Relaxed structures from a DFT study of a neutral S atom on Si's site in clean Si(001)-2×1

They can include metastable forms and reference structures, such as a clean host or a free molecule. Learned potentials proposed many of the starting structures, and made any amorphous part.

A slab (H32SSi223), relaxed in r2SCAN+rVV10 with the first 64 atoms held:
256
Lattice="15.3748 0 0 0 15.3748 0 0 0 32.5" pbc="T T F"
H 1.133 1.922 6
H 2.711 1.922 6
H 4.977 1.922 6
H 6.554 1.922 6
H 8.82 1.922 6
H 10.398 1.922 6
H 12.664 1.922 6
H 14.242 1.922 6
H 1.133 5.766 6
H 2.711 5.766 6
H 4.977 5.766 6
H 6.554 5.766 6
H 8.82 5.766 6
H 10.398 5.766 6
H 12.664 5.766 6
H 14.242 5.766 6
H 1.133 9.609 6
H 2.711 9.609 6
H 4.977 9.609 6
H 6.554 9.609 6
H 8.82 9.609 6
H 10.398 9.609 6
H 12.664 9.609 6
H 14.242 9.609 6
H 1.133 13.453 6
H 2.711 13.453 6
H 4.977 13.453 6
H 6.554 13.453 6
H 8.82 13.453 6
H 10.398 13.453 6
H 12.664 13.453 6
H 14.242 13.453 6
Si 0 1.922 6.968
Si 3.844 1.922 6.968
Si 7.687 1.922 6.968
Si 11.531 1.922 6.968
Si 0 5.766 6.968
Si 3.844 5.766 6.968
Si 7.687 5.766 6.968
Si 11.531 5.766 6.968
Si 0 9.609 6.968
Si 3.844 9.609 6.968
Si 7.687 9.609 6.968
Si 11.531 9.609 6.968
Si 0 13.453 6.968
Si 3.844 13.453 6.968
Si 7.687 13.453 6.968
Si 11.531 13.453 6.968
Si 0 0 8.327
Si 3.844 0 8.327
Si 7.687 0 8.327
Si 11.531 0 8.327
Si 0 3.844 8.327
Si 3.844 3.844 8.327
Si 7.687 3.844 8.327
Si 11.531 3.844 8.327
Si 0 7.687 8.327
Si 3.844 7.687 8.327
Si 7.687 7.687 8.327
Si 11.531 7.687 8.327
Si 0 11.531 8.327
Si 3.844 11.531 8.327
Si 7.687 11.531 8.327
Si 11.531 11.531 8.327
Si 1.922 -0.001 9.681
Si 5.766 -0.001 9.688
Si 9.609 0 9.68
Si 13.452 -0.002 9.688
Si 1.922 3.843 9.681
Si 5.766 3.843 9.688
Si 9.609 3.843 9.68
Si 13.453 3.843 9.688
Si 1.922 7.688 9.681
Si 5.766 7.688 9.688
Si 9.609 7.688 9.68
Si 13.453 7.688 9.688
Si 1.922 11.532 9.68
Si 5.766 11.532 9.688
Si 9.609 11.531 9.68
Si 13.452 11.533 9.689
Si 1.922 1.921 11.035
Si 5.767 1.921 11.049
Si 9.61 1.921 11.035
Si 13.453 1.92 11.049
Si 1.921 5.765 11.035
Si 5.766 5.765 11.049
Si 9.61 5.765 11.035
Si 13.452 5.765 11.049
Si 1.921 9.611 11.035
Si 5.766 9.61 11.049
Si 9.61 9.61 11.035
Si 13.452 9.611 11.049
Si 1.922 13.453 11.038
Si 9.608 13.453 11.035
Si 5.767 13.453 11.051
Si 13.45 13.453 11.054
Si 0.008 1.918 12.4
Si 3.837 1.92 12.4
Si 7.697 1.919 12.401
Si 11.523 1.92 12.401
Si 0.008 5.765 12.401
Si 3.836 5.765 12.4
Si 7.697 5.765 12.4
Si 11.522 5.765 12.401
Si 0.007 9.612 12.401
Si 3.836 9.612 12.399
Si 7.696 9.611 12.401
Si 11.522 9.612 12.401
Si 0.008 13.454 12.402
Si 3.837 13.454 12.404
Si 7.697 13.453 12.403
Si 11.517 13.453 12.406
Si 0.012 -0.001 13.764
Si 3.831 0.002 13.763
Si 7.7 0 13.764
Si 11.513 0.001 13.765
Si 0.014 3.84 13.756
Si 3.834 3.842 13.758
Si 7.706 3.842 13.757
Si 11.522 3.841 13.758
Si 0.007 7.689 13.757
Si 3.826 7.689 13.755
Si 7.699 7.688 13.758
Si 11.516 7.689 13.758
Si 0.012 11.533 13.762
Si 3.835 11.532 13.763
Si 7.705 11.531 13.763
Si 11.515 11.531 13.765
Si 5.766 -0.001 15.096
Si 1.924 3.838 15.14
Si 5.772 3.839 15.086
Si 9.614 3.84 15.145
Si 13.456 3.839 15.091
Si 1.916 7.692 15.139
Si 5.761 7.691 15.085
Si 9.607 7.69 15.145
Si 13.448 7.69 15.091
Si 1.925 11.538 15.146
Si 5.772 11.533 15.095
Si 13.451 11.535 15.094
Si 13.449 15.37 15.092
Si 1.924 -0.001 15.15
Si 9.604 0.002 15.156
Si 9.608 11.528 15.157
Si 5.773 1.924 16.444
Si 13.454 1.915 16.437
Si 5.765 5.766 16.424
Si 13.453 5.764 16.433
Si 5.766 9.608 16.44
Si 13.441 9.613 16.438
Si 5.769 13.453 16.445
Si 13.457 13.454 16.447
Si 1.923 1.922 16.519
Si 9.611 1.928 16.53
Si 1.909 5.764 16.499
Si 9.621 5.765 16.508
Si 1.91 9.614 16.51
Si 9.603 9.601 16.53
Si 1.929 13.455 16.525
Si 9.616 13.453 16.524
Si 3.893 1.91 17.837
Si 11.578 1.915 17.842
Si 15.334 1.914 17.835
Si 3.875 5.762 17.806
Si 7.651 5.767 17.813
Si 11.576 5.763 17.836
Si 15.332 5.765 17.831
Si 3.878 9.629 17.822
Si 11.565 9.605 17.849
Si 15.322 9.624 17.829
Si 3.893 13.454 17.85
Si 7.652 13.452 17.838
Si 11.577 13.453 17.848
Si 15.342 13.458 17.842
Si 7.645 1.924 17.858
Si 7.636 9.602 17.855
Si 3.86 7.687 19.148
Si 3.929 0.001 19.215
Si 11.618 -0.001 19.212
Si 15.348 0.001 19.206
Si 11.588 3.841 19.19
Si 15.294 3.837 19.184
Si 3.853 3.85 19.174
Si 7.634 3.878 19.203
Si 7.652 7.654 19.207
Si 11.6 7.677 19.206
Si 15.302 7.698 19.17
Si 3.883 11.53 19.209
Si 7.618 11.531 19.2
Si 11.579 11.529 19.205
Si 15.309 11.538 19.201
Si 7.662 15.369 19.206
Si 1.887 3.816 20.429
Si 9.613 3.842 20.436
Si 1.901 7.72 20.402
Si 9.592 11.53 20.439
Si 1.954 -0.001 20.455
Si 9.628 7.676 20.462
Si 1.904 11.54 20.454
Si 9.641 15.367 20.453
Si 5.72 3.828 20.626
Si 5.726 7.71 20.597
Si 5.811 0.015 20.679
Si 13.492 0.005 20.685
Si 13.441 3.847 20.676
Si 13.472 7.683 20.679
Si 5.754 11.513 20.671
Si 13.443 11.535 20.677
Si 1.868 5.779 21.667
Si 1.944 1.917 21.789
Si 9.629 1.924 21.758
Si 9.705 5.747 21.778
Si 1.93 9.612 21.765
Si 9.628 9.61 21.765
Si 9.618 13.443 21.788
Si 1.936 13.457 21.788
S 5.641 5.787 21.934
Si 5.806 1.949 22.116
Si 13.476 1.934 22.082
Si 13.488 5.763 22.088
Si 5.78 9.576 22.094
Si 13.486 9.608 22.072
Si 5.776 13.445 22.09
Si 13.472 13.456 22.083
Si 3.637 5.894 23.173
Si 3.766 1.788 23.313
Si 11.418 1.878 23.276
Si 0.141 2.034 23.325
Si 7.862 2.007 23.329
Si 0.156 5.674 23.291
Si 11.472 5.88 23.342
Si 3.738 9.506 23.289
Si 11.449 9.538 23.292
Si 7.838 9.632 23.307
Si 0.144 9.702 23.318
Si 7.804 13.294 23.333
Si 0.127 13.357 23.32
Si 3.745 13.554 23.321
Si 11.442 13.576 23.326
Si 8.124 5.472 23.521
Si 1.004 0.005 24.045
Si 2.925 3.826 23.976
Si 1.054 7.68 24.02
Si 2.88 11.528 24.044
Si 10.549 11.55 24.049
Si 8.704 15.325 24.034
Si 8.774 7.631 24.113
Si 10.6 3.879 24.222
Si 10.916 0.045 24.724
Si 0.721 3.871 24.742
Si 3.31 7.668 24.736
Si 10.992 7.735 24.763
Si 0.663 11.528 24.75
Si 8.327 11.466 24.768
Si 3.225 15.367 24.777
Si 8.365 3.68 25.002

A slab (H32SSi223), relaxed in r2SCAN+rVV10 with the first 64 atoms held:
256
Lattice="15.3748 0 0 0 15.3748 0 0 0 32.5" pbc="T T F"
H 1.133 1.922 6
H 2.711 1.922 6
H 4.977 1.922 6
H 6.554 1.922 6
H 8.82 1.922 6
H 10.398 1.922 6
H 12.664 1.922 6
H 14.242 1.922 6
H 1.133 5.766 6
H 2.711 5.766 6
H 4.977 5.766 6
H 6.554 5.766 6
H 8.82 5.766 6
H 10.398 5.766 6
H 12.664 5.766 6
H 14.242 5.766 6
H 1.133 9.609 6
H 2.711 9.609 6
H 4.977 9.609 6
H 6.554 9.609 6
H 8.82 9.609 6
H 10.398 9.609 6
H 12.664 9.609 6
H 14.242 9.609 6
H 1.133 13.453 6
H 2.711 13.453 6
H 4.977 13.453 6
H 6.554 13.453 6
H 8.82 13.453 6
H 10.398 13.453 6
H 12.664 13.453 6
H 14.242 13.453 6
Si 0 1.922 6.968
Si 3.844 1.922 6.968
Si 7.687 1.922 6.968
Si 11.531 1.922 6.968
Si 0 5.766 6.968
Si 3.844 5.766 6.968
Si 7.687 5.766 6.968
Si 11.531 5.766 6.968
Si 0 9.609 6.968
Si 3.844 9.609 6.968
Si 7.687 9.609 6.968
Si 11.531 9.609 6.968
Si 0 13.453 6.968
Si 3.844 13.453 6.968
Si 7.687 13.453 6.968
Si 11.531 13.453 6.968
Si 0 0 8.327
Si 3.844 0 8.327
Si 7.687 0 8.327
Si 11.531 0 8.327
Si 0 3.844 8.327
Si 3.844 3.844 8.327
Si 7.687 3.844 8.327
Si 11.531 3.844 8.327
Si 0 7.687 8.327
Si 3.844 7.687 8.327
Si 7.687 7.687 8.327
Si 11.531 7.687 8.327
Si 0 11.531 8.327
Si 3.844 11.531 8.327
Si 7.687 11.531 8.327
Si 11.531 11.531 8.327
Si 1.922 -0.001 9.682
Si 5.766 0 9.687
Si 9.609 -0.001 9.68
Si 13.453 0 9.687
Si 1.922 3.843 9.682
Si 5.766 3.843 9.688
Si 9.61 3.843 9.68
Si 13.453 3.843 9.687
Si 1.922 7.688 9.682
Si 5.766 7.688 9.687
Si 9.609 7.688 9.68
Si 13.453 7.688 9.688
Si 1.922 11.532 9.682
Si 5.766 11.531 9.687
Si 9.61 11.532 9.68
Si 13.453 11.531 9.687
Si 1.922 1.921 11.038
Si 5.766 1.921 11.049
Si 9.609 1.921 11.035
Si 13.452 1.921 11.049
Si 1.922 5.766 11.037
Si 5.766 5.765 11.048
Si 9.609 5.766 11.034
Si 13.453 5.766 11.048
Si 1.922 9.611 11.038
Si 5.766 9.61 11.049
Si 9.609 9.61 11.035
Si 13.453 9.61 11.049
Si 1.922 13.453 11.04
Si 5.766 13.453 11.049
Si 9.609 13.453 11.036
Si 13.452 13.453 11.049
Si 0.006 1.92 12.402
Si 3.837 1.919 12.402
Si 7.696 1.92 12.401
Si 11.522 1.92 12.401
Si 0.006 5.766 12.401
Si 3.837 5.765 12.401
Si 7.696 5.765 12.4
Si 11.523 5.766 12.4
Si 0.006 9.612 12.402
Si 3.838 9.611 12.402
Si 7.696 9.611 12.401
Si 11.523 9.611 12.401
Si 0.004 13.454 12.404
Si 3.839 13.451 12.404
Si 7.695 13.452 12.401
Si 11.523 13.454 12.401
Si 0.007 0.001 13.765
Si 7.703 -0.002 13.761
Si 11.521 -0.001 13.762
Si 0.008 3.843 13.759
Si 3.831 3.843 13.759
Si 7.696 3.842 13.758
Si 11.515 3.844 13.757
Si 0.013 7.689 13.759
Si 3.836 7.688 13.759
Si 7.704 7.688 13.757
Si 11.523 7.689 13.758
Si 0.007 11.533 13.763
Si 3.836 11.53 13.765
Si 7.698 11.532 13.762
Si 11.515 11.533 13.761
Si 3.837 15.373 13.763
Si 13.448 0.001 15.104
Si 1.919 3.842 15.139
Si 5.764 3.84 15.094
Si 9.605 3.841 15.141
Si 13.446 3.843 15.091
Si 1.925 7.689 15.139
Si 5.773 7.688 15.091
Si 9.614 7.69 15.142
Si 13.455 7.691 15.094
Si 1.921 11.534 15.14
Si 5.77 11.53 15.104
Si 9.606 11.536 15.147
Si 13.445 11.536 15.098
Si 1.923 15.372 15.14
Si 5.774 15.37 15.097
Si 9.612 15.37 15.147
Si 5.766 1.918 16.444
Si 5.764 5.766 16.437
Si 13.454 5.765 16.437
Si 13.452 9.613 16.444
Si 1.919 1.919 16.506
Si 9.607 1.92 16.513
Si 13.442 1.929 16.45
Si 1.922 5.766 16.504
Si 9.609 5.766 16.506
Si 1.925 9.613 16.506
Si 5.776 9.602 16.45
Si 9.612 9.611 16.513
Si 1.922 13.453 16.512
Si 5.776 13.452 16.454
Si 9.609 13.453 16.524
Si 13.443 13.453 16.454
Si 3.876 1.913 17.829
Si 7.654 1.905 17.84
Si 15.336 1.919 17.83
Si 3.879 5.765 17.827
Si 7.652 5.766 17.829
Si 11.566 5.765 17.829
Si 15.339 5.766 17.827
Si 3.883 9.613 17.83
Si 11.564 9.626 17.84
Si 15.342 9.617 17.829
Si 15.337 13.45 17.833
Si 3.881 13.456 17.833
Si 11.553 1.921 17.85
Si 7.666 9.61 17.85
Si 7.658 13.451 17.858
Si 11.56 13.455 17.858
Si 3.878 -0.001 19.198
Si 7.626 -0.001 19.223
Si 11.554 0.007 19.217
Si 3.909 3.839 19.176
Si 7.623 3.843 19.179
Si 15.34 3.843 19.181
Si 11.597 3.856 19.207
Si 3.878 7.688 19.181
Si 7.621 7.675 19.207
Si 11.595 7.688 19.18
Si 15.309 7.692 19.176
Si 3.924 11.535 19.187
Si 7.664 11.524 19.217
Si 11.593 11.532 19.223
Si 15.34 11.532 19.197
Si 15.295 15.371 19.187
Si 1.944 3.843 20.428
Si 9.594 3.778 20.426
Si 1.899 7.689 20.428
Si 9.623 7.753 20.426
Si 1.953 11.533 20.43
Si 1.89 15.373 20.43
Si 9.589 0.014 20.491
Si 9.629 11.518 20.49
Si 5.773 3.831 20.649
Si 13.446 7.699 20.649
Si 13.485 3.827 20.656
Si 5.733 7.704 20.656
Si 5.788 11.538 20.663
Si 13.482 11.532 20.672
Si 5.737 15.373 20.673
Si 13.43 15.368 20.662
S 9.609 5.766 21.585
Si 1.921 1.921 21.759
Si 1.922 5.766 21.757
Si 1.922 9.61 21.76
Si 1.922 13.453 21.766
Si 9.609 13.453 21.803
Si 9.614 1.927 21.858
Si 9.605 9.604 21.858
Si 5.772 5.763 22.013
Si 13.447 5.767 22.014
Si 5.761 1.926 22.066
Si 13.469 1.909 22.059
Si 5.75 9.623 22.059
Si 13.458 9.605 22.066
Si 5.767 13.452 22.072
Si 13.452 13.454 22.071
Si 11.38 5.679 23.229
Si 7.839 5.851 23.228
Si 0.116 1.805 23.306
Si 7.765 1.826 23.345
Si 3.728 2.031 23.301
Si 11.465 2.01 23.318
Si 3.747 5.664 23.301
Si 0.097 5.867 23.301
Si 0.116 9.499 23.302
Si 7.754 9.521 23.317
Si 3.728 9.727 23.306
Si 11.454 9.704 23.344
Si 3.734 13.348 23.306
Si 11.43 13.35 23.313
Si 0.11 13.558 23.306
Si 7.79 13.556 23.314
Si 8.723 3.824 23.941
Si 10.495 7.707 23.941
Si 2.851 0 24.039
Si 10.567 0.001 24.006
Si 0.984 3.839 24.033
Si 2.862 7.692 24.034
Si 0.991 11.531 24.04
Si 8.654 11.53 24.005
Si 8.357 -0.001 24.738
Si 10.93 3.896 24.691
Si 8.288 7.634 24.689
Si 10.864 11.532 24.736
Si 3.207 3.85 24.753
Si 0.639 7.681 24.753
Si 3.211 11.537 24.766
Si 0.631 15.369 24.766

A slab (H32SSi223), relaxed in r2SCAN+rVV10 with the first 64 atoms held:
256
Lattice="15.3748 0 0 0 15.3748 0 0 0 32.5" pbc="T T F"
H 1.133 1.922 6
H 2.711 1.922 6
H 4.977 1.922 6
H 6.554 1.922 6
H 8.82 1.922 6
H 10.398 1.922 6
H 12.664 1.922 6
H 14.242 1.922 6
H 1.133 5.766 6
H 2.711 5.766 6
H 4.977 5.766 6
H 6.554 5.766 6
H 8.82 5.766 6
H 10.398 5.766 6
H 12.664 5.766 6
H 14.242 5.766 6
H 1.133 9.609 6
H 2.711 9.609 6
H 4.977 9.609 6
H 6.554 9.609 6
H 8.82 9.609 6
H 10.398 9.609 6
H 12.664 9.609 6
H 14.242 9.609 6
H 1.133 13.453 6
H 2.711 13.453 6
H 4.977 13.453 6
H 6.554 13.453 6
H 8.82 13.453 6
H 10.398 13.453 6
H 12.664 13.453 6
H 14.242 13.453 6
Si 0 1.922 6.968
Si 3.844 1.922 6.968
Si 7.687 1.922 6.968
Si 11.531 1.922 6.968
Si 0 5.766 6.968
Si 3.844 5.766 6.968
Si 7.687 5.766 6.968
Si 11.531 5.766 6.968
Si 0 9.609 6.968
Si 3.844 9.609 6.968
Si 7.687 9.609 6.968
Si 11.531 9.609 6.968
Si 0 13.453 6.968
Si 3.844 13.453 6.968
Si 7.687 13.453 6.968
Si 11.531 13.453 6.968
Si 0 0 8.327
Si 3.844 0 8.327
Si 7.687 0 8.327
Si 11.531 0 8.327
Si 0 3.844 8.327
Si 3.844 3.844 8.327
Si 7.687 3.844 8.327
Si 11.531 3.844 8.327
Si 0 7.687 8.327
Si 3.844 7.687 8.327
Si 7.687 7.687 8.327
Si 11.531 7.687 8.327
Si 0 11.531 8.327
Si 3.844 11.531 8.327
Si 7.687 11.531 8.327
Si 11.531 11.531 8.327
Si 1.922 -0.001 9.682
Si 5.766 0 9.687
Si 9.61 -0.001 9.68
Si 13.453 0 9.687
Si 1.922 3.843 9.682
Si 5.766 3.844 9.687
Si 9.609 3.843 9.68
Si 13.453 3.843 9.688
Si 1.922 7.688 9.682
Si 5.766 7.688 9.688
Si 9.61 7.688 9.68
Si 13.453 7.688 9.687
Si 1.922 11.532 9.682
Si 5.766 11.531 9.687
Si 9.609 11.532 9.68
Si 13.453 11.531 9.687
Si 1.922 1.92 11.038
Si 5.766 1.921 11.048
Si 9.609 1.921 11.035
Si 13.453 1.921 11.049
Si 1.922 5.766 11.037
Si 5.766 5.766 11.048
Si 9.609 5.766 11.034
Si 13.453 5.765 11.048
Si 1.922 9.611 11.038
Si 5.766 9.61 11.049
Si 9.609 9.61 11.035
Si 13.452 9.61 11.048
Si 1.922 13.453 11.04
Si 5.766 13.453 11.049
Si 9.609 13.453 11.036
Si 13.452 13.453 11.049
Si 0.006 1.919 12.402
Si 3.838 1.921 12.402
Si 7.696 1.92 12.401
Si 11.523 1.92 12.4
Si 0.006 5.765 12.401
Si 3.837 5.766 12.401
Si 7.696 5.766 12.4
Si 11.523 5.765 12.4
Si 0.005 9.61 12.402
Si 3.838 9.612 12.402
Si 7.696 9.611 12.401
Si 11.522 9.611 12.401
Si 0.004 13.451 12.403
Si 3.84 13.455 12.403
Si 7.696 13.453 12.401
Si 11.523 13.453 12.401
Si 3.836 0.001 13.765
Si 7.698 -0.001 13.762
Si 11.515 -0.001 13.76
Si 0.013 3.842 13.759
Si 3.836 3.843 13.759
Si 7.704 3.843 13.757
Si 11.523 3.843 13.758
Si 0.007 7.688 13.759
Si 3.83 7.689 13.759
Si 7.696 7.688 13.758
Si 11.515 7.688 13.757
Si 0.007 11.53 13.764
Si 3.837 11.534 13.763
Si 7.703 11.532 13.761
Si 11.521 11.532 13.762
Si 0.006 15.372 13.763
Si 5.77 0.002 15.104
Si 1.925 3.842 15.139
Si 5.773 3.843 15.091
Si 9.614 3.84 15.141
Si 13.455 3.839 15.094
Si 1.918 7.69 15.139
Si 5.764 7.692 15.094
Si 9.605 7.691 15.142
Si 13.446 7.688 15.091
Si 1.923 11.534 15.14
Si 5.774 11.536 15.097
Si 9.613 11.535 15.147
Si 13.449 11.53 15.104
Si 1.921 15.372 15.14
Si 9.606 15.371 15.147
Si 13.445 15.37 15.098
Si 13.452 1.918 16.445
Si 5.764 5.765 16.436
Si 13.454 5.766 16.436
Si 5.767 9.613 16.445
Si 1.924 1.918 16.506
Si 5.776 1.929 16.451
Si 9.612 1.92 16.513
Si 1.921 5.766 16.504
Si 9.61 5.766 16.506
Si 1.918 9.613 16.506
Si 9.607 9.611 16.513
Si 13.443 9.602 16.451
Si 1.921 13.453 16.511
Si 5.776 13.454 16.454
Si 9.61 13.453 16.524
Si 13.443 13.452 16.454
Si 3.882 1.919 17.83
Si 7.666 1.921 17.85
Si 11.565 1.904 17.84
Si 15.342 1.913 17.829
Si 3.879 5.765 17.827
Si 7.652 5.766 17.828
Si 11.567 5.766 17.828
Si 15.339 5.766 17.827
Si 3.876 9.618 17.828
Si 7.655 9.627 17.84
Si 15.336 9.613 17.831
Si 3.881 13.45 17.833
Si 15.337 13.456 17.834
Si 11.553 9.611 17.851
Si 7.659 13.455 17.857
Si 11.56 13.451 17.858
Si 7.665 0.007 19.217
Si 15.34 -0.001 19.198
Si 3.877 3.843 19.181
Si 11.596 3.843 19.179
Si 15.309 3.839 19.175
Si 7.62 3.857 19.206
Si 3.908 7.692 19.175
Si 7.624 7.689 19.178
Si 11.6 7.675 19.206
Si 15.341 7.688 19.182
Si 3.877 11.532 19.196
Si 7.627 11.533 19.223
Si 11.555 11.525 19.219
Si 15.295 11.535 19.188
Si 3.922 15.371 19.187
Si 11.593 15.372 19.224
Si 1.898 3.843 20.429
Si 9.623 3.778 20.423
Si 1.945 7.689 20.43
Si 9.597 7.753 20.423
Si 1.891 11.533 20.431
Si 1.952 15.371 20.432
Si 9.63 0.013 20.49
Si 9.589 11.518 20.492
Si 13.446 3.832 20.648
Si 5.772 7.698 20.647
Si 5.732 3.827 20.655
Si 13.486 7.705 20.656
Si 5.736 11.533 20.671
Si 13.431 11.539 20.664
Si 5.787 15.368 20.661
Si 13.482 15.372 20.674
S 9.611 5.765 21.584
Si 1.922 1.921 21.758
Si 1.921 5.765 21.759
Si 1.923 9.61 21.759
Si 1.924 13.452 21.768
Si 9.608 13.453 21.807
Si 9.606 1.928 21.854
Si 9.612 9.601 21.857
Si 5.772 5.766 22.012
Si 13.447 5.765 22.012
Si 5.75 1.908 22.058
Si 13.459 1.926 22.066
Si 5.758 9.605 22.063
Si 13.468 9.623 22.06
Si 5.764 13.455 22.07
Si 13.453 13.452 22.075
Si 7.84 5.678 23.226
Si 11.379 5.854 23.227
Si 3.727 1.809 23.305
Si 11.454 1.826 23.344
Si 0.116 2.029 23.3
Si 7.756 2.009 23.314
Si 0.095 5.662 23.303
Si 3.748 5.87 23.302
Si 3.728 9.503 23.302
Si 11.463 9.525 23.315
Si 0.118 9.723 23.305
Si 7.761 9.705 23.345
Si 0.111 13.344 23.307
Si 7.785 13.352 23.315
Si 3.735 13.561 23.309
Si 11.43 13.556 23.315
Si 10.497 3.826 23.942
Si 8.722 7.708 23.939
Si 8.655 0 24.007
Si 2.861 3.843 24.033
Si 0.982 7.689 24.034
Si 2.855 11.534 24.042
Si 10.558 11.533 24.005
Si 0.992 15.372 24.037
Si 10.865 0.001 24.74
Si 8.292 3.895 24.685
Si 10.928 7.638 24.685
Si 8.348 11.532 24.737
Si 3.21 -0.001 24.765
Si 0.637 3.846 24.752
Si 3.206 7.685 24.752
Si 0.635 11.532 24.766
